Calculated properties

Within optB88-vdW//rev-vdW-DF2, the reaction CH3CH2CH* → CH3CH2C* + H* on N-terminated ε-TaN(10-11) (remark: not checked against measurements) is found to have a reaction energy at infinite separation of the adsorbed species of -0.75 eV.
The band of the O-H stretch of OH bonded to Si (2 modes per cell) at the reacting site before the step Hf-O-H* + HfCl4 → Hf-O-HfCl3* + HCl (earlier: HfCl4 binds at O-H and loses Cl as HCl, then H2O replaces the grafted group's Cl with OH, releasing HCl (three times)) on α-cristobalite SiO$_2$(101) surface with 4.9 single silanol groups per nm² (simulation cell of 1.6 nm²) was studied in rev-vdW-DF2 (remark: such values missed their lab check in r2SCAN+rVV10), where its ω$_{harm}$ (intensity-weighted mean) equals 3644 cm-1.
Within HISS, O vacancy in amorphous In–Ga–Zn–O with a cation ratio In:Ga:Zn of 5:1:6 (average over sites) (remark: a learned potential made the glass; not checked against measurements; leaves out sites that trap nothing, so probably too deep for the whole film; some of its traps are shallow in r2SCAN, and may ionise in a larger cell) is found to have a (0/2+) charge transition level below the CBM of 0.09 eV, a (+2/0) charge transition level below the conduction band minimum, after any downhill hop in each charge state of -0.15 eV and a thermodynamic +2/0 transition level measured down from the CBM, both charges on a single site of 0.20 eV.
gaseous Hf(NMe2)2(OH) (name: bis(dimethylamido)(hydroxo)hafnium) was studied in binary-encounter-Bethe (BEB) theory on Hartree-Fock orbitals with an ωB97M-V threshold (remark: not checked against measurements; Hartree-Fock's electronic state may differ from DFT's), where its total ionization cross section at an incident electron energy of 8 eV equals 0.687 Å², its total ionization cross section at an incident electron energy of 10 eV equals 1.42 Å², its total ionization cross section at an incident electron energy of 12 eV equals 2.39 Å², its total ionization cross section at an incident electron energy of 15 eV equals 4.30 Å², its total ionization cross section at an incident electron energy of 20 eV equals 8.69 Å² and its total ionization cross section at an incident electron energy of 30 eV equals 15.3 Å².
coherently strained Ti on Ir(100) (2-layer film) was studied in r2SCAN+rVV10, where its Φ equals 4.28 eV, its shortest distance between the first layer and substrate Ir atoms equals 2.78 Å, its surface-layer spin moment per atom, magnitude, from Hirshfeld analysis equals 1.18 μ_B and its E$_d$ − E$_F$ of the surface layer equals 1.48 eV.
Within ωB97M-V/SMD//B3LYP-D4, the aqueous cleavage of the Si-O bond of SiF3-OSi(OSiH3)3 (a cluster model of SiO2) by F⁻ (3 further explicit waters, etchant at 1 mol/L, associative path) (remark: this method missed its lab check; no saddle was found, so a constrained structure stands in for it) is found to have a relative electronic energy of TS1 (Si–F bond forming, separated reactants = 0) of -40.2 kJ/mol.
Within DFT-r2SCAN, an O atom (bonded to 2 Ga and 1 Zn; 2.95 Å from the defect) at an O vacancy (charge +2; the missing O was bonded to 1 Ga and 2 Zn; nearest metals Zn at 2.4 Å, Zn at 2.5 Å, Ga at 3.0 Å, Zn at 3.6 Å and Zn at 3.6 Å) in amorphous mixed oxide of indium, gallium and zinc in the atomic proportions 1:1:2 (remark: such values missed their lab check; a learned potential made the glass) is found to have a nuclear quadrupole coupling constant C_Q of ¹⁷O of 4.01 MHz and a η (EFG) of 0.47.
A free-standing [100] nanowire (d = 1.55 nm) of Ag (No. 225) (45-atom repeat unit, axial transport at 300 K) was studied in DFT-r2SCAN (remark: not checked against measurements), where its ballistic conductance equals 18.5 G₀, its area-normalized ballistic conductance equals 0.754 ×10¹⁵ S/m², its ballistic conductance per area normalized to the bulk value equals 0.881 and its relative conductivity σ/σ$_{bulk}$ (constant-τ approximation, same τ for both) equals 0.712.
Hf(NH$_3$)I$_3$ adsorbed on the Hf/N termination of HfN(100) was studied in rev-vdW-DF2 (remark: this method missed its lab check; the program warned about an electronic state), where its formation energy (reference phases: Hf(s), HI(g), NH$_3$(g), H$_2$(g)) equals -7.77 eV.
Within r2SCAN-D4//ωB97X-D3(BJ), the dissociative attachment process e + GaCl(PH$_3$) → Cl⁻ + Ga(PH$_3$) in the gas phase (remark: not checked against measurements) is found to have a thermodynamic threshold energy at 0 K of 1.01 eV.
Within LAK on r2SCAN geometries, an O atom (bonded to 1 In, 1 Ga and 1 Zn at 1.83 to 2.10 Å) (the lower in coupling of 2 such) in a-InGaZnO$_4$ obtained at a quenching rate of 3 K ps⁻¹ (quenched structure 1, no defects) (remark: such values missed their lab check; a learned potential made the glass) is found to have a nuclear quadrupole coupling constant C_Q of ¹⁷O of 4.29 MHz.
The reaction O-[C6H11]* + Ru(EtCp)2 → O-Ru(EtCp)* + [C6H11]EtCp (Ru(EtCp)2 = bis(ethylcyclopentadienyl)ruthenium) at a full inhibitor layer of 3-hexyne (bound by hexyne + H* → C6H11*; 2.5 per nm²), less one molecule per cell, on amorphous HfO$_2$ surface bearing 6.7 OH groups per nm² (supercell area of 1.19 nm²) was studied in r2SCAN+rVV10 (remark: not checked against measurements; crowded by its periodic images; one patch of a glass that a learned potential made), where its activation energy E$_a$ referenced to the adsorbed state equals 3.44 eV.
the gas-phase reaction HfCpCl3 + SiH(OSiH3)3 → HfHCl3 + Si(OSiH3)3(cyclo[CHCHCHCHCH]) (second reactant: a molecular model of a hydride; surface modeled: silica) was studied in ωB97X-D3(BJ) (remark: another of the model's groups binds in the highest saddle, which may lie too low), where its activation entropy ΔS‡ at 298 K and 1 bar for the singlet pathway from isolated reactants equals -225.0 J/(mol K) and its ΔZPVE from the separated reactants to the singlet TS equals 2.5 kJ/mol.
A C atom (bonded to H, N and C, and to W of the surface; one of 2 alike) of intact adsorbed 1,3-dimethylimidazol-2-ylidene on bare W(110) (coverage 0.88 per nm²) was studied in r2SCAN ΔSCF on r2SCAN+rVV10 geometries (remark: its lab check passed, but had no case like this), where its C 1s core-electron binding energy (CEBE) from E$_F$ on a scale anchored to one measured line equals 285.22 eV.
The reaction APTES → Si(OEt)2(C3H8N)* + OEt* (APTES = (3-aminopropyl)triethoxysilane) on clean (0001) surface of ruthenium (supercell area of 1.01 nm²) was studied in rev-vdW-DF2//r2SCAN+rVV10 (remark: not checked against measurements), where its E(adsorbed products) − E(separated reactants) equals -2.53 eV.
Within DFT-HSE06, V_O–F complex near the a-Al$_2$O$_3$/a-InGaZn$_4$O$_7$ interface (d$_{int}$ = 5.2 Å (in a-Al$_2$O$_3$, from interface #1)) (remark: one site in one model; a nearby site is lower; a lower state of another sort isn't counted; includes a wider rearrangement of the stack; a lower structure may be missing; not checked against measurements) is found to have a binding energy of F relative to a free F atom (positive if bound), Fermi level at the VBM of amorphous InGaZn$_4$O$_7$ of 2.46 eV, a F binding energy with E$_F$ at midgap of a-InGaZn$_4$O$_7$ (free-atom reference, positive = bound) of 3.70 eV and a dissociation energy for release of a free F atom, E$_F$ = E$_{CBM}$ of a-InGaZn$_4$O$_7$ of 4.93 eV.